1. ZrO2/SiO2 bilayer on (001) silicon, Si atom (bonded to 1 H at 1.49 Å and 3 Si at 2.37 to 2.43 Å; 0.5 Å into the Si from the Si/SiO2 interface at the channel's upper face) in a stack: HSE06 (remark: one small model of the interface) intrinsic-atomic-orbital (IAO) charge of Si (ground state) 0.07 e
2. O-covered Mo(110) (0.50 ML, threefold sites, 2×1), surface Mo atom (bonded to H, 2 O and 10 Mo; 1.1 Å below the adsorbate-free surface's top heavy atom) beside adsorbed atomic H, coverage 0.89 per nm²: r2SCAN+rVV10 bond length Mo-H 2.03 Å, shortest bond length Mo-O 2.04 Å, longest bond length Mo-O 2.06 Å, shortest bond length Mo-Mo 2.64 Å, longest bond length Mo-Mo 3.19 Å
3. a-HfO2 with a surface OH coverage of 6.7 per nm², MoCl5 adsorbed on a full inhibitor layer of aniline (bound by aniline + OH* → C6H6N* + H2O; 4.2 per nm²), less one molecule per cell,, 1.19 nm² cell: r2SCAN+rVV10 (remark: not checked against measurements; includes a rearrangement of the surface; one patch of a glass that a learned potential made) molecular adsorption energy (negative if bound) -1.86 eV
4. gas-phase dissociative electron attachment e⁻ + V(OMe)3 → V(OMe)2⁻ + OCH3: ωB97M-V//ωB97X-D3(BJ) (remark: not checked against measurements) thermochemical threshold energy at 0 K 2.96 eV
5. B1 MgO with 2 substitutional Be on the Mg sublattice per 16-formula-unit supercell, one quasi-random cell, (111) film at -1% biaxial strain, space group P1, pseudocubic axes a ≤ b ≤ c: r2SCAN+rVV10 (remark: not checked against measurements) lattice constant a 4.140 Å, lattice constant b 4.141 Å, lattice constant c 4.152 Å, volume per formula unit 17.79 Å³, largest deviation of a cell angle from 90° 0.5 degrees
6. bare (-111)-oriented monoclinic ZrO2 surface, ordered monolayer of the thiol C8H18S (R-SH → RS* + H*, R = octyl, H* on a surface anion), 4.51 molecules per nm², 2 per cell: optB88-vdW on rev-vdW-DF2 geometries (remark: not checked against measurements; protons moved, so the layer isn't quite the equation's product) reaction energy per molecule (from the uncoated surface and the gas, negative if favourable) -2.00 eV
7. polar orthorhombic HfO2 whose cation sites are 6.25% Y and 3.12% Ti, with 1.56% of the O sites vacant to compensate, stress-free, one quasi-random Hf29Y2TiO63 cell: HSE06 (remark: not checked against measurements) Hill bulk modulus 198 GPa, Hill shear modulus 104 GPa
8. HiPr-amd adsorbed on Si-terminated NiSi2(111), HiPr-amd: N,N'-diisopropylacetamidine: detailed balance with unit sticking on rev-vdW-DF2 (remark: this method missed its lab check on binding energies) log10 of the desorption rate constant in s⁻¹ (200 °C) 5.1, log10 of the desorption rate constant in s⁻¹ (300 °C) 7.5, log10 of the desorption rate constant in s⁻¹ (400 °C) 9.2
9. amorphous InGaZnO4 with a low mass density of 4.75 g cm⁻³, Ga atom (bonded to 5 O; 3.21 Å from the defect) at an O vacancy (charge +2; the missing O was bonded to 2 In and 1 Zn; nearest metals In at 2.2 Å, Zn at 2.3 Å, In at 2.4 Å, Ga at 3.2 Å and In at 3.5 Å): LAK on r2SCAN geometries (remark: such values missed their lab check; a learned potential made the glass; includes a lasting rearrangement of the glass) quadrupole coupling C_Q of ⁷¹Ga 10.9 MHz
10. bare Cu(111), O atom (in CH3O; bonded to C, and to 3 Cu of the surface) of reacted Ge(OMe)4 (split into C3H9GeO3 (on Cu) and CH3O (on Cu)), coverage 1.14 per nm²: RPBE ΔSCF on r2SCAN+rVV10 geometries (remark: not checked against measurements; other products may be lower) core-level O 1s binding-energy shift (relative to O bonded to C and Ge in gaseous Ge(OMe)4, after adding the adsorbate-free surface's work function) -2.15 eV
11. Ru [P63/mmc], P trapped at a vacancy, vacancies in equilibrium, under 1 bar of P2, if no compound forms: RPBE on rescaled r2SCAN geometries (remark: not checked against measurements; beyond the dilute limit, so only a formal value) log10 of the solubility in P atoms per host atom (100 °C) 0.3, log10 of the solubility in P atoms per host atom (400 °C) -1.3
12. amorphous oxide of Ga and Zn in the atomic ratio 2:1, O atom (neighbours Ga at 1.83 Å (which has 4 O), Ga at 1.86 Å (4 O), Ga at 1.89 Å (4 O)), defect-free, quenched sample 2: r2SCAN ΔSCF (remark: not checked against measurements; a learned potential made the glass) core-level O 1s binding-energy shift (relative to its element's mean in the defect-free film) 0.43 eV
13. AlCl* + H* → Al* + HCl* on Al/Rh-terminated RhAl(110): r2SCAN+rVV10//rev-vdW-DF2 (remark: the same calculation in rev-vdW-DF2 missed its lab check; no saddle, and the path may rise further; the top lies below the separated reactants or products) energy of the proposed path's top above the separately adsorbed reactants 2.49 eV
14. B/P co-doped amorphous silica (3 B and 2 P per 14 Si, Si28B6P4O75 supercell), one NO molecule, at one cell's lowest site, centred 3.1 Å from the nearest atom of the undisturbed glass, closest contact N to O 2.92 Å: r2SCAN on r2SCAN+rVV10 geometries (remark: not checked against measurements; the glass is a bond-switching model; the search can miss sites where the gas takes an electron or reacts) solution energy (from the free gas, negative if bound) -0.14 eV
15. amorphous SiO2 with 4.1 OH per nm², reaction O-H* + Ru(tmm)(CO)3 → O-Ru(CO)3(tmm·H)* (Ru(tmm)(CO)3 = tricarbonyl(trimethylenemethane)ruthenium) at a full inhibitor layer of trimethoxy(phenyl)silane (bound by SiPh(OMe)3 + H* → SiC8H11O2* + CH4O; 2.1 per nm²), less one molecule per cell,, 1.45 nm² cell, gas at 10 Pa: transition-state theory on rev-vdW-DF2//r2SCAN+rVV10 (remark: not checked against measurements; from a constrained structure, not a true saddle; one patch of a glass that a learned potential made; the product can fall back, so it assumes a further step that takes 1 s; the reference layer relaxed to a lower form; the slab has a lower form; with estimated vibrations) log10 of the net rate per site in s⁻¹, ignoring competing reactions (150 °C) -12.6, log10 of the net rate per site in s⁻¹, ignoring competing reactions (250 °C) -11.3, log10 of the net rate per site in s⁻¹, ignoring competing reactions (350 °C) -11.7
16. perovskite SrTiO3 with 1 Sn for Ti in 8 formula units, stress-free, space group R3, pseudocubic axes a ≤ b ≤ c: LDA (remark: not checked against measurements; the cell is polar, so this may be a frozen ferroelectric's response; omits the quantum motion that keeps real SrTiO3 non-polar; includes local shifts around the defects) ionic polarization from formal charges 6.9 μC/cm²
17. amorphous In-Ga-Zn oxide (In:Ga:Zn = 1:1:2), O atom (bonded to 1 Ga and 3 Zn; 3.74 Å from the defect) at interstitial H (charge +1; as a hydroxyl; nearest metals Zn at 2.5 Å, Zn at 2.6 Å, In at 2.7 Å, In at 2.8 Å and Ga at 2.9 Å): LAK on r2SCAN geometries (remark: such values missed their lab check; a learned potential made the glass; includes a lasting rearrangement of the glass) quadrupole coupling C_Q of ¹⁷O -2.53 MHz
18. VOCl2···HCl product complex formed by gas-phase abstraction from VOCl3 by atomic hydrogen, doublet: ωB97X-D3(BJ) entropy at 298 K and 1 bar relative to the separated reactants -65.7 J/(mol K), total Hirshfeld charge on the first reactant's atoms -0.17 e, net spin population on the first reactant's atoms 0.99
19. tetragonal (P42/nmc) HfO2 with Gd on 6.25% of the cation sites and F on 3.12% of the anion sites, stress-free, one quasi-random Hf30Gd2O62F2 cell: r2SCAN+rVV10 (remark: the tetragonal cell is distorted, and is tetragonal only on average) density 10.346 g/cm³, effective polar phonon frequency 185 cm-1
20. the reaction Ir(cod)(Cp)* + O* → Ir(Cp)* + cyclo[CH(O)CH2CH2CHCHCH2CH2CH]* on Ir(111), cod: 1,5-cyclooctadiene: harmonic transition-state theory on r2SCAN+rVV10//rev-vdW-DF2 (remark: the same calculation in rev-vdW-DF2 missed its lab check on barriers; the path may rise further; only an estimate, as no saddle converged) log10 of the forward rate constant in s⁻¹ (200 °C, per site at unit coverages) 10.3, log10 of the forward rate constant in s⁻¹ (300 °C, per site at unit coverages) 10.8, log10 of the forward rate constant in s⁻¹ (400 °C, per site at unit coverages) 11.1, log10 of the backward rate constant in s⁻¹ (300 °C, per site at unit coverages) -8.2
21. Al-terminated θ-CuAl2(110) / 2 atomic planes of rock-salt TiN(001) / Al-terminated θ-CuAl2(110) junction, listed from the bottom up, matched at 5:12:5 surface cells, strained by up to 2.8%, each crystal's close-packed rows turned from the last one's by 16° then 16°: r2SCAN (remark: an idealized interface) interlayer spacing (between the lower CuAl2 and the TiN) 2.18 Å, shortest Al-N distance (between the lower CuAl2 and the TiN) 1.87 Å, shortest Al-Ti distance (between the lower CuAl2 and the TiN) 2.75 Å, shortest Cu-N distance (between the lower CuAl2 and the TiN) 2.00 Å, shortest Cu-Ti distance (between the lower CuAl2 and the TiN) 2.70 Å
22. Si [Fd-3m], recoiling Si atom, bonded to 4 Si, 144-atom cell at 0 K, kicked along [-1 0.03 0.54], 40° from pointing at a bonded neighbour, on a line that passes 1.1 Å from the Si atom 3.7 Å ahead: r2SCAN molecular dynamics greatest kinetic energy of any other atom (after a recoil of 6.91 eV) 2.9 eV, greatest kinetic energy of any other atom (after a recoil of 8.29 eV) 2.4 eV, greatest kinetic energy of any other atom (after a recoil of 9.95 eV) 2.1 eV, greatest kinetic energy of any other atom (after a recoil of 11.9 eV) 2.4 eV, greatest kinetic energy of any other atom (after a recoil of 14.3 eV) 2.5 eV, greatest kinetic energy of any other atom (after a recoil of 17.2 eV) 3.5 eV
23. C in place of one W atom 4.4 Å below the W(110) surface, C relaxes off the site: RPBE on rescaled rev-vdW-DF2 geometries (remark: the same calculation in rev-vdW-DF2 missed its lab check on pure metals) substitution energy (C taken from gaseous CH4 minus 2 H2, W returned to solid W) 4.49 eV
24. gaseous SiMe3(vinyl), name: vinyltrimethylsilane: B2GP-PLYP-D3(BJ)//ωB97X-D3(BJ) (remark: not checked against measurements) vertical ionization energy 9.78 eV, adiabatic ionization energy 9.15 eV